First-principles data

rev-vdW-DF2 predicts that gaseous Rh(cod)(C5H6B) (C5H6B has SMILES B1C=CC=C[CH-]1) (from the crystal with space group P21/c, 4 formula units per primitive cell, an ordered model of a disordered crystal) (remark: the crystal's bond lengths may be wrong, to judge by measurements) has a total dipole moment μ<sub>tot</sub> of 2.88 D, a d<sub>avg</sub>(Rh–B) of 2.364 Å and a d<sub>avg</sub>(Rh–C) of 2.228 Å.
r²SCAN gives bcc barium (structure optimized with r2SCAN) (remark: the structure isn't fully relaxed) a resistivity–mean free path product, constant-λ approximation of 25.4 ×10⁻¹⁶ Ω m².
RPBE//rev-vdW-DF2 predicts that H<sub>2</sub>* → 2 H* on Br-precovered Mo(110) (3.6 Br/nm²) (surface cell area 1.12 nm²) has a barrier height from the adsorbed reactant to the transition state of 0.10 eV, an activation energy of the reverse reaction from the separately adsorbed products of 1.03 eV, a saddle-point energy with respect to the gaseous reactant of -0.04 eV and a transition-state energy relative to that on the clean surface, both referenced to the gas phase of 0.09 eV.
PBE0-D3(BJ)/SMD//B3LYP-D4 with 12 explicit outer waters predicts that [HfCl<sub>4</sub>(H<sub>2</sub>O)<sub>2</sub>] + Cl⁻ = [HfCl<sub>5</sub>(H<sub>2</sub>O)]⁻ + H<sub>2</sub>O in water (remark: the same calculation in ωB97M-V/SMD missed its lab check; the method's mean absolute error on like measurements is 2.2 log units) has a log₁₀ K<sub>bind</sub> (25 °C) of -3.7.
GGA-PBEsol predicts that cleavage through a sheet of Y on Co sites in the (0001) plane of Co (P63/mmc) (4.78 Y per nm² or 1 per 4 primitive cells of the plane, neutral cell, cut between atomic planes 1.98 Å apart) has a decohesion energy without relaxation at a separation of 0.25 Å beyond the equilibrium interplanar spacing of 0.324 J/m², a decohesion energy without relaxation at a separation of 0.45 Å beyond the equilibrium interplanar spacing of 0.839 J/m², a decohesion energy without relaxation at a separation of 0.57 Å beyond the equilibrium interplanar spacing of 1.186 J/m², a decohesion energy without relaxation at a separation of 0.65 Å beyond the equilibrium interplanar spacing of 1.416 J/m², a decohesion energy without relaxation at a separation of 0.9 Å beyond the equilibrium interplanar spacing of 2.099 J/m² and a decohesion energy without relaxation at a separation of 1.4 Å beyond the equilibrium interplanar spacing of 3.151 J/m².
RPBE predicts that silica (SiO<sub>2</sub>) (P3<sub>1</sub>21) (α-quartz structure, uniaxial tension along [2-1-10], all other stress components relaxed) (remark: the same calculation in r2SCAN missed its lab check; in r2SCAN an instability sets in before the peak; the crystal gives way abruptly) has an ideal tensile strength (first maximum of the true stress) of 40.1 GPa.
LDA predicts that Al<sub>0.75</sub>Sc<sub>0.25</sub>N (wurtzite), La content 16.7% of cation sites ((0001)-oriented film at +3% biaxial strain, single Al<sub>28</sub>Sc<sub>12</sub>La<sub>8</sub>N<sub>48</sub> special quasirandom structure) (remark: not checked against measurements) has an ε<sub>11</sub>^S (static, ⊥ c) of 13.87 and an ε<sub>33</sub>^S (static) of 18.99.
r2SCAN-D4//ωB97X-D3(BJ) gives the gas-phase dissociative electron attachment e⁻ + GaH2Br → GaH2 + Br⁻ (remark: not checked against measurements) an E<sub>th</sub> (thermochemical, 0 K) of 0.65 eV.
HSE06 predicts that B on Si's site next to a vacancy of Si in zinc-blende SiGe (F-43m) (an ordered alloy, charge -1, spin 1, about Cs symmetry, nucleus: Si with 4 Ge at 2.40 to 2.41 Å, 9.67 Å from the atom with the most spin, mean of 2 alike) has an integrated spin magnetization in the atom's Voronoi volume of 0.018 electrons, a s-orbital spin population in the atom's PAW sphere of 0.001 electrons and a local p-channel spin population (PAW-sphere projection) of 0.007 electrons.
RPBE//rev-vdW-DF2 predicts that the reaction SiCl3* → SiCl2* + Cl* on Si-terminated ZrSi2(021) (axes c < a < b) (remark: not checked against measurements) has a Δ<sub>r</sub>E for separately adsorbed species of -0.63 eV.
r2SCAN ΔSCF on r2SCAN+rVV10 geometries predicts that a surface Ru atom (bonded to 6 Al and 4 Ru, and to C and O of the adsorbate; 0.1 Å above the adsorbate-free surface's top heavy atom; one of 3 alike) beside intact adsorbed Mo(CO)6 on clean (110) surface of RuAl (surface coverage 1.00 nm⁻²) (remark: its lab check passed, but had no case like this; at best metastable, as a reacted form is lower) has a XPS chemical shift of Ru 3d5/2 from the substrate component of 0.28 eV, an initial-state contribution to the Ru 3d5/2 core-level shift relative to the substrate peak of 0.35 eV and a ΔBE_final(Ru 3d5/2) vs. substrate peak of -0.07 eV.
r2SCAN+rVV10 gives substitutional Mn on the W site next to Se vacancy in freestanding 2H-WSe<sub>2</sub> monolayer a most stable charge state for E<sub>F</sub> at midgap of 0.00 e.
rev-vdW-DF2 gives HfNF adsorbed on Hf/N-terminated HfN(100) a q<sub>Bader</sub>(ads) of -0.96 e, a work function change upon adsorption at one adsorbate per 1.03 nm² of 0.71 eV and an ω<sub>max</sub> of the adsorbate (harmonic) of 735 cm⁻¹.
r2SCAN+rVV10 gives a free-standing (-201) film of 8 cation layers cut from β (C2/m) Ga2O3 (indexed on a 12.2 × 3.0 × 5.8 Å cell, bare) (remark: this method missed its lab check) a cation interlayer relaxation Δd_1,2 vs. bulk (counted from the surface inward, top and bottom averaged) of -26.6 %, a cation interlayer relaxation Δd_2,3 vs. bulk (counted from the surface inward, top and bottom averaged) of 5.9 %, a cation interlayer relaxation Δd_3,4 vs. bulk (counted from the surface inward, top and bottom averaged) of 0.2 % and a cation interlayer relaxation Δd_4,5 vs. bulk (counted from the surface inward, top and bottom averaged) of -0.7 %.
LDA on r2SCAN+rVV10 geometries gives a shorted capacitor of polar (Pca21) Hf0.5Zr0.5O2 (001) between Mo(110) electrodes (8 cation planes thick, ordered alloy, bcc Mo strained to fit the film, single domain, polarization counted from cubic fluorite, with Si in place of all the outermost cations at its top interface, at the top electrode) (remark: the same calculation in r2SCAN+rVV10 missed its lab check; an interface reacted; includes any change in the interface's bonding) a Δφ<sub>Bn</sub> on switching P from pointing toward the electrode to pointing away from it of 0.61 eV.
B3LYP-D4/C-PCM with no outer waters gives [Co(C<sub>4</sub>H<sub>4</sub>O<sub>6</sub>)(H<sub>2</sub>O)<sub>4</sub>]⁺ dissolved in water (octahedral, singlet, ligand bound by 1 alcohol O and 1 carboxyl O, protonated at alcohol O and carboxyl O; ligand, in any protonation state: L-tartrate) an O–H bond length for the most positively charged H of 0.974 Å, a zero-point energy correction of 516.7 kJ mol⁻¹ and a Co coordination number of 6.
rev-vdW-DF2 gives an adlayer of Cp on Si-terminated TiSi(210) (axes b < c < a) (surface cell area 1.95 nm²) (remark: not checked against measurements; a forced packing, past saturation) a mean reaction energy per adsorbate for forming the adlayer from CH<sub>4</sub>(g) and H<sub>2</sub>(g), at 4.6 nm⁻² of 5.67 eV.
transition-state theory on r2SCAN-D4//PBE0-D3(BJ) gives the gas-phase reaction WCp2H2 + NH3 → WCpH2(NH2) + CpH (remark: not checked against measurements; the saddle lies below the separated products; the barrier from the reactants' complex may be much higher) a common logarithm of the pseudo-unimolecular rate constant in s⁻¹ at 200 °C with the co-reactant at 100 Pa of -15.1, a common logarithm of the pseudo-unimolecular rate constant in s⁻¹ at 300 °C with the co-reactant at 100 Pa of -12.0 and a common logarithm of the pseudo-unimolecular rate constant in s⁻¹ at 400 °C with the co-reactant at 100 Pa of -9.9.
r2SCAN on r2SCAN+rVV10 geometries predicts that a slab model of the monoclinic HfO<sub>2</sub> (-111) surface (P21/c, free-standing, 5 cation layers) (surface loading of 1 NH<sub>3</sub> for every 44 Å² of each face) (remark: not checked against measurements) has a γ<sub>surf</sub> (mean of both faces, relative to the crystal and free NH3 at 0 K) of 0.81 J/m², an energy with respect to the bulk monoclinic (P21/c) phase and isolated NH<sub>3</sub> at 0 K of 219.8 meV per cation and a ΔE<sub>ads</sub> per NH<sub>3</sub> vs. the bare slab (exothermic if negative) of -1.235 eV.
r2SCAN + defect scattering theory predicts that Cu on Si's site in Mo3Si (Pm-3n) (remark: not checked against measurements) has a residual resistivity increase per at.% of defects, dilute limit of 5.31 μΩ cm per at.%.
r2SCAN-D4//ωB97X-D3(BJ) gives the gas-phase ion-pair formation e⁻ + TiOF → TiF⁺ + O⁻ + e⁻ (remark: not checked against measurements; an electronic state is unsure) an E<sub>th</sub> (thermochemical, 0 K) of 12.57 eV.
r²SCAN predicts that cobalt disilicide (CoSi<sub>2</sub>) (Fm-3m) (cubic fluorite phase, [111] tensile loading, zero lateral and shear stresses) has an interatomic distance for the most elongated Si–Si neighbor pair under 0% tensile strain of 2.656 Å, an interatomic distance for the most elongated Si–Si neighbor pair under 1% tensile strain of 2.675 Å, an interatomic distance for the most elongated Si–Si neighbor pair under 2.5% tensile strain of 2.703 Å, an interatomic distance for the most elongated Si–Si neighbor pair under 5% tensile strain of 2.754 Å, an interatomic distance for the most elongated Si–Si neighbor pair under 7.5% tensile strain of 2.816 Å and an interatomic distance for the most elongated Si–Si neighbor pair under 8.8% tensile strain of 2.848 Å.
RPBE//rev-vdW-DF2 gives CH<sub>3</sub>NHCH<sub>2</sub>C* dissociation to CH<sub>3</sub>NHCHC* + H* at the (111) surface of nickel a barrier height from the adsorbed reactant to the transition state of 0.84 eV.
scalar-relativistic r2SCAN predicts that a two-atom system of uncharged He and La in free space (lowest-energy spin-unrestricted solution found) (remark: spin-contaminated, so the true ground state's may differ) has a N<sub>α</sub> − N<sub>β</sub> at R = 0.1 Å of 1, a N<sub>α</sub> − N<sub>β</sub> at R = 0.125 Å of 1, a N<sub>α</sub> − N<sub>β</sub> at R = 0.4 Å of 1 and a N<sub>α</sub> − N<sub>β</sub> at R = 0.45 Å of 1.
LDA gives polar orthorhombic (Pca21) ZrO2 with Mg on 3.12% of the cation sites and compensating vacancies on 1.56% of the O sites ((001) film at -2% biaxial strain, one quasi-random Zr31MgO63 cell, uniform polarization reversal through the tetragonal structure) (remark: the same calculation in r2SCAN+rVV10 missed its lab check; real films switch at far lower fields) an intrinsic switching field from the maximum slope of the energy path, forward of 8.8 MV/cm and a backward intrinsic coercive field (maximum-slope estimate from the switching path) of 9.2 MV/cm.
LAK + Boltzmann transport with a constant relaxation time predicts that Rb2SbBr6 (Fm-3m) (r2SCAN structure) (remark: the same calculation in r2SCAN missed its lab check on Hall coefficients for a constant mean free path; without dispersion, so weakly bound layers or chains may lie too far apart) has an ordinary Hall effect (OHE) coefficient at 295 K (weak field, negative for electrons) of -10.5 ×10⁻¹⁰ m³/C.
rev-vdW-DF2 gives the reaction CH3NCH* → CH3N* + CH* on W(110) (remark: not checked against measurements) a Δ<sub>r</sub>E for separately adsorbed species of -1.26 eV.
ωB97X-D3(BJ) predicts that the gas-phase reaction HfCpCl3 + cyclo[CH2SiH2CH2SiH2] → Hf(CH2SiH2CH2SiH2(cyclo[CHCHCHCHCH]))Cl3 (second reactant: a molecular model of a carbosilane ring of two Si; surface modeled: a low-k organosilicate) (remark: the new group bends back onto the metal, which a surface may not allow) has a distance in the product between the formerly bonded Hf and C atoms of 4.64 Å, a Hf-C Mayer BO (cleaved bond, product) of 0.00, a d(Hf–C) of the new bond in the product of 2.18 Å, a Mayer bond order of the new Hf-C bond in the product of 1.04, a d(Si–C) of the new bond in the product of 1.89 Å and a Mayer bond order of the new Si-C bond in the product of 0.95.
RPBE on r2SCAN geometries predicts that the N recoil in aluminum nitride (AlN) (P6<sub>3</sub>mc) (WZ, 4 bonds to Al, 192-atom cell, 0 K, knock-on ≈3° off [11-20], 38° from head-on with a bonded atom, impact parameter b = 0.2 Å to N 3.1 Å ahead, E<sub>PKA</sub> = 20.6 eV, single run) (remark: not checked against measurements) has a maximum potential energy along the trajectory relative to the perfect crystal of 16.15 eV.
r2SCAN-D4/SMD//B3LYP-D4 with no outer waters predicts that the aqueous half-reaction [CrO3Cl2]²⁻ + H2O + 3 H⁺ + 3 e⁻ ⇌ [CrCl2(OH)3(H2O)]²⁻ (remark: the same calculation in ωB97M-V/SMD missed its lab check; the method's mean absolute error on like measurements is 0.26 V) has a standard-state reduction potential referenced to SHE of 0.71 V.
HSE06 predicts that substitutional phosphorus on the aluminum site (P<sub>Al</sub>) in α-alumina (spin magnetic moments of 0 and 1 μB in charge states 0 and -1, respectively) (remark: other motions may carry the capture; from an extrapolated curve; such barriers missed their lab check, and real ones can be far lower) has an E<sub>b</sub> (Marcus), hole capture, q = -1 of 0.73 eV.
r2SCAN-D4//ωB97X-D3(BJ) predicts that the HfCl<sub>2</sub>(OH) + Cl⁺ + 2e⁻ channel in the electron ionization of gas-phase HfCl<sub>3</sub>(OH) (remark: not checked against measurements) has an E<sub>th</sub> (thermochemical, 0 K) of 18.30 eV.